Computed values

With GGA-PBEsol, we obtain for tetragonal Fe2Al (I4_1/amd, #141) (remark: doubtful: the cell is unstable against strain in DFT) a stiffness matrix element C11 of 165.0 GPa, a stiffness matrix element C12 of 187.5 GPa, a stiffness matrix element C13 of 149.7 GPa, a stiffness matrix element C33 of 215.8 GPa and a stiffness matrix element C44 of 118.7 GPa.

With PET-MAD-S 1.6 (machine-learned potential), we obtain for tetragonal PdCuGa (I4mm, #107) a stiffness matrix element C11 of 128.6 GPa, a stiffness matrix element C12 of 131.2 GPa, a stiffness matrix element C13 of 119.2 GPa, a stiffness matrix element C33 of 183.4 GPa and a stiffness matrix element C44 of 62.61 GPa.

With MEAM (force field), we obtain for rhombohedral PtCu6 (R-3m, #166) a stiffness matrix element C11 of 257.1 GPa, a stiffness matrix element C12 of 115.1 GPa, a stiffness matrix element C13 of 60.07 GPa, a stiffness matrix element C33 of 309.5 GPa and a stiffness matrix element C44 of 16.48 GPa.

Calculations on hexagonal SrNiO3 with HSE (remark: doubtful: the cell is unstable against strain in DFT) yield a stiffness matrix element C11 of 185.9 GPa, a stiffness matrix element C12 of 61.80 GPa, a stiffness matrix element C13 of 36.45 GPa, a stiffness matrix element C33 of 303.3 GPa and a stiffness matrix element C44 of -17.39 GPa.

Calculations on tetragonal WCo2Ni (I-4m2, #119) with EAM (force field) yield a stiffness matrix element C11 of 169.8 GPa, a stiffness matrix element C12 of 285.6 GPa, a stiffness matrix element C13 of 178.9 GPa, a stiffness matrix element C33 of 245.3 GPa and a stiffness matrix element C44 of 96.90 GPa.

With GGA-PBEsol, we obtain for trigonal SrSiBi2O8 (P-3, #147) (remark: doubtful: the cell is unstable against strain in DFT) a stiffness matrix element C11 of 75.07 GPa, a stiffness matrix element C12 of 47.59 GPa, a stiffness matrix element C13 of 30.57 GPa, a stiffness matrix element C33 of 64.38 GPa and a stiffness matrix element C44 of 6.19 GPa.

Calculations on Au8Sn (I4/mmm) with SevenNet-l3i5 (machine-learned potential) yield a stiffness matrix element C11 of 116.4 GPa, a stiffness matrix element C12 of 116.0 GPa, a stiffness matrix element C13 of 110.6 GPa, a stiffness matrix element C33 of 126.3 GPa and a stiffness matrix element C44 of 0.24 GPa.

Calculations on hexagonal IrCu3 (P6_3/mmc, #194) with SevenNet-l3i5 (machine-learned potential) yield a stiffness matrix element C11 of 199.7 GPa, a stiffness matrix element C12 of 205.3 GPa, a stiffness matrix element C13 of 122.1 GPa, a stiffness matrix element C33 of 264.3 GPa and a stiffness matrix element C44 of 27.19 GPa.

Calculations on cubic TiAuAl (F-43m, #216) with EAM (force field) yield a stiffness matrix element C11 of 79.38 GPa, a stiffness matrix element C12 of 86.86 GPa and a stiffness matrix element C44 of -12.34 GPa.

With PBEsol+D3, we obtain for tetragonal AgAlO2 (I-42d, #122) a stiffness matrix element C11 of 173.9 GPa, a stiffness matrix element C12 of 127.2 GPa, a stiffness matrix element C13 of 114.1 GPa, a stiffness matrix element C33 of 123.5 GPa and a stiffness matrix element C44 of -28.89 GPa.

Calculations on trigonal Mg3Y2Au4 (P-3m1, #164) with PET-OMAD-S (machine-learned potential) yield a stiffness matrix element C11 of 124.7 GPa, a stiffness matrix element C12 of 62.43 GPa, a stiffness matrix element C13 of 63.12 GPa, a stiffness matrix element C33 of 84.61 GPa and a stiffness matrix element C44 of 6.29 GPa.

Calculations on tetragonal Mg3SnSe4 (I-42m, #121) with PET-OMAD-S (machine-learned potential) yield a stiffness matrix element C11 of 50.38 GPa, a stiffness matrix element C12 of 37.56 GPa, a stiffness matrix element C13 of 35.25 GPa, a stiffness matrix element C33 of 50.39 GPa and a stiffness matrix element C44 of -2.62 GPa.

Calculations on tetragonal Ag2AuVS4 (I-42m, #121) with MACE-MPA-0 (machine-learned potential) yield a stiffness matrix element C11 of 60.26 GPa, a stiffness matrix element C12 of 46.18 GPa, a stiffness matrix element C13 of 45.05 GPa, a stiffness matrix element C33 of 60.08 GPa and a stiffness matrix element C44 of 12.66 GPa.

With EAM (force field), we obtain for NiAg7Al8 (Pm-3m) (remark: doubtful: the cell is unstable against strain in DFT) a stiffness matrix element C11 of 65.68 GPa, a stiffness matrix element C12 of 82.66 GPa and a stiffness matrix element C44 of 37.59 GPa.

Calculations on trigonal PdSnF6 (P-31c, #163) with GGA-PBEsol (remark: doubtful: the cell is unstable against strain in DFT) yield a stiffness matrix element C11 of 47.42 GPa, a stiffness matrix element C12 of 17.42 GPa, a stiffness matrix element C13 of 29.88 GPa, a stiffness matrix element C33 of 75.51 GPa and a stiffness matrix element C44 of -96.37 GPa.

With MACE-MPA-0 (machine-learned potential), we obtain for trigonal NaTl2CrCl6 (P-3m1, #164) a stiffness matrix element C11 of 15.19 GPa, a stiffness matrix element C12 of 6.51 GPa, a stiffness matrix element C13 of -2.38 GPa, a stiffness matrix element C33 of 12.61 GPa and a stiffness matrix element C44 of 0.00 GPa.